SnGe2Si (I-42d) | DFT-HSE06 | calculated energy gap: 1.0 eV
monoclinic Ag1 Np1 O4 (P21/c, no. 14) | DFT-r2SCAN | calculated energy gap: 1.0 eV
orthorhombic I2 O1 Sr2 (Ibam, no. 72) | DFT-HSE06 | calculated energy gap: 4.4 eV
2H-molybdenum(IV) selenide | DD-RSH-CAM with spin-orbit coupling | calculated energy gap: 1.4 eV; vs experimental value: band gap 1.1 eV (2H, bulk, indirect)
CoRhAl6 (P31m) | DFT-r2SCAN | calculated energy gap: 0.0 eV
Cs3YBi2 (Ibam) | DFT-HSE06 | calculated energy gap: 0.9 eV
tetragonal Mg2 N2 Zn1 (I4/mmm, no. 139) | r2SCANh | calculated energy gap: 1.4 eV
orthorhombic ordered Cd0.5Zn0.5CN2 (I212121, no. 24) | DFT-HSE06 | calculated energy gap: 4.1 eV
monoclinic Bi2 O7 Y2 (P21, no. 4) | DD-r2SCANH with spin-orbit coupling | calculated energy gap: 2.9 eV
MgTiN2 (R-3m) | DFT-HSE06 | calculated energy gap: 1.3 eV
Co2O3 (R-3c) | DFT-HSE06 | calculated energy gap: 3.7 eV; vs experimental value: Co2O3 (phase not stated): band gap 1.8 eV (approximate value)
monoclinic ordered HgAs1.5P0.5 (C2, no. 5) | DFT-HSE06 | calculated energy gap: 0.7 eV
rhombohedral Mo3 Na1 S2 Se3 Tc3 Te3 (R3, no. 146) | DFT-HSE06 | calculated energy gap: 1.6 eV
rhombohedral Cu1 Lu1 Te2 (R3m, no. 160) | DFT-r2SCAN | calculated energy gap: 0.6 eV
Sb4Te4SeS (R-3m) | r2SCAN+rVV10 | calculated energy gap: 0.2 eV
hexagonal Al1 Au1 Ti1 (P63/mmc, no. 194) | DFT-HSE06 | calculated energy gap: 0.0 eV